When Hg4STe3 (P-43m) (-1.5% biaxial strain in the (001) plane) is calculated with GGA-PBEsol, the energy relative to the unstrained cell is 1.706 meV/atom and the mean in-plane stress, positive in tension is -0.590 GPa.
When Au<sub>6</sub>Sn<sub>5</sub> (C2/c, monoclinic) (+0.75% biaxial strain in the (001) plane) is calculated with PET-OMat-S (machine-learned potential), the energy relative to the unstrained cell is 0.435 meV/atom and the mean in-plane stress, positive in tension is 0.390 GPa.
When Hg<sub>3</sub>Zn<sub>5</sub>S<sub>5</sub>Se<sub>3</sub> (P3m1, trigonal) (+1% biaxial strain in the (0001) plane, other dimensions held) is calculated with Stillinger-Weber (force field), the energy relative to the unstrained cell is 2.357 meV/atom and the mean in-plane stress, positive in tension is 1.636 GPa.
We ran PET-MAD-S 1.6 (machine-learned potential) on gamma-Ba<sub>4</sub>Ta<sub>2</sub>O<sub>9</sub> (P6<sub>3</sub>/m, hexagonal) (+2.4% uniaxial strain along [1-100]) and found that its energy relative to the unstrained cell is 2.977 meV/atom and its uniaxial stress, positive in tension is 2.221 GPa.
We ran MACE-MPA-0 (machine-learned potential) on TiNb<sub>3</sub>W<sub>3</sub>Al (R3, rhombohedral) (+1.5% uniaxial strain along [11-20]) and found that its energy relative to the unstrained cell is 1.750 meV/atom and its uniaxial stress, positive in tension is 2.247 GPa.
When TiNi<sub>2</sub>Al (Fm-3m, cubic) (+1.6% biaxial strain in the (001) plane, other dimensions held) is calculated with MEAM (force field), the energy relative to the unstrained cell is 6.321 meV/atom and the mean in-plane stress, positive in tension is 4.945 GPa.
We ran r²SCAN on Pb<sub>3</sub>GeO<sub>8</sub> (P2, monoclinic) (-4.5% biaxial strain in the (001) plane, other dimensions held) (remark: doubtful) and found that its energy relative to the unstrained cell is 62.07 meV/atom.
We ran r²SCAN on CrPt<sub>7</sub> (I4/mmm, tetragonal) (+3% uniaxial strain along [001]) (remark: doubtful) and found that its energy relative to the unstrained cell is 8.165 meV/atom.
We ran GGA-PBEsol on HfZr<sub>3</sub>Ni<sub>2</sub>Ge<sub>2</sub>Si<sub>2</sub> (Cm, monoclinic) (-3% biaxial strain in the (010) plane) and found that its energy relative to the unstrained cell is 24.51 meV/atom and its mean in-plane stress, positive in tension is -8.687 GPa.
We ran r²SCAN on CsH<sub>2</sub>O<sub>8</sub>P<sub>2</sub>Sc (P2<sub>1</sub>/c) ([100] axis strained by +4.5%, remaining dimensions unchanged) and found that its energy relative to the unstrained cell is 8.452 meV/atom and its uniaxial stress, positive in tension is 4.611 GPa.
We ran PET-OMAD-S (machine-learned potential) on La4NiO8 (Cmmm) (+4.5% shear strain between [010] and [001]) and found that its energy relative to the unstrained cell is 1.413 meV/atom and its shear stress is 1.928 GPa.
When zinc indium selenide (R3m, rhombohedral) (+2% biaxial strain in the (0001) plane) is calculated with SevenNet-0+D3(BJ) (machine-learned potential), the energy relative to the unstrained cell is 4.842 meV/atom and the mean in-plane stress, positive in tension is 1.450 GPa.
We ran PET-OMat-S (machine-learned potential) on CrNi<sub>3</sub> (Pmmm, orthorhombic) (+1% biaxial strain in the (001) plane) and found that its energy relative to the unstrained cell is 2.816 meV/atom and its mean in-plane stress, positive in tension is 4.122 GPa.
We ran LDA on B8 barium monoxide (-3% biaxial strain in the (10-10) plane) and found that its energy relative to the unstrained cell is 16.56 meV/atom and its mean in-plane stress, positive in tension is -4.641 GPa.
We ran r2SCAN+D3(BJ)-ATM on AgZnGaSe3 (Cm) (+1.5% uniaxial strain along [010]) and found that its energy relative to the unstrained cell is 1.034 meV/atom and its uniaxial stress, positive in tension is 0.917 GPa.
We ran PET-MAD-S 1.6 (machine-learned potential) on dimolybdenum trisulfide (P2<sub>1</sub>/m, monoclinic) (+2.25% biaxial strain in the (001) plane, other dimensions held) and found that its energy relative to the unstrained cell is 11.08 meV/atom and its mean in-plane stress, positive in tension is 4.492 GPa.
We ran PET-MAD-S 1.6 (machine-learned potential) on Mo<sub>2</sub>ZnO<sub>4</sub> (Fd-3m, cubic) (+1.5% uniaxial strain along [110]) and found that its energy relative to the unstrained cell is 0.301 meV/atom and its uniaxial stress, positive in tension is 0.495 GPa.
When ordered Si<sub>0.5</sub>Ge<sub>0.5</sub>O<sub>2</sub> (I-4, tetragonal) (+3.6% shear strain between [100] and [001]) is calculated with GGA-PBEsol, the energy relative to the unstrained cell is 1.368 meV/atom and the shear stress is 0.785 GPa.
When Bi4Te4SeS (P2/m) (-2.25% uniaxial strain along [010]) is calculated with r2SCAN+D3(BJ), the energy relative to the unstrained cell is 3.252 meV/atom and the uniaxial stress, positive in tension is -1.421 GPa.
We ran MACE-MPA-0 (machine-learned potential) on ScZr<sub>2</sub>In<sub>3</sub> (Cmmm, orthorhombic) (-1.2% biaxial strain in the (010) plane) and found that its energy relative to the unstrained cell is 2.577 meV/atom and its mean in-plane stress, positive in tension is -1.571 GPa.
We ran PET-OMat-S (machine-learned potential) on MgLa<sub>2</sub>Cu<sub>3</sub>Al<sub>4</sub> (P-4m2, tetragonal) (-2.4% biaxial strain in the (100) plane) and found that its energy relative to the unstrained cell is 8.656 meV/atom and its mean in-plane stress, positive in tension is -3.099 GPa.
We ran GFN1-xTB (tight binding) on SC16 gallium(III) arsenide (Pa-3, cubic) (+0.8% biaxial strain in the (001) plane) and found that its energy relative to the unstrained cell is 0.986 meV/atom and its mean in-plane stress, positive in tension is 0.871 GPa.
When Cu<sub>4</sub>Al (R-3m, rhombohedral) (+5.4% shear strain between [0001] and [11-20]) is calculated with EAM (force field), the energy relative to the unstrained cell is 5.583 meV/atom and the shear stress is 2.659 GPa.
When Ba<sub>2</sub>ZnF<sub>6</sub> (I4/mmm, tetragonal) (-3% biaxial strain in the (110) plane) is calculated with AM05, the energy relative to the unstrained cell is 8.389 meV/atom and the mean in-plane stress, positive in tension is -3.066 GPa.